Crystal; System; Functional; Remark; Wavenumber ν̃ of the lowest of three localised sulfur vibrations in a static lattice [cm⁻¹]; Middle of three vibrational eigenfrequencies with only the S atom free to move [cm⁻¹]; S vib. freq. (fixed host, max. of 3 modes) [cm⁻¹]
atomic sulfur occupying a subsurface interstice of the stepped Mo(321) facet; 1.8 S atoms/nm², most stable site 2.15 to 4.3 Å deep; rev-vdW-DF2; metastable, as a structure with a displaced host atom lies over 1 eV lower; 334; 353; 558